Computed values

* CoSbTe [P2/m, No. 10]: DFT-HSE06 calculated energy band gap 0.00 eV
* Hf2Rh5Sb [Pbam]: DFT-HSE06 calculated energy band gap 0.00 eV
* N2O4 [P-1, No. 2]: DFT-HSE06 calculated energy band gap 4.01 eV
* C10H10N6O [C2/c, No. 15]: DFT-HSE06 calculated energy band gap 4.34 eV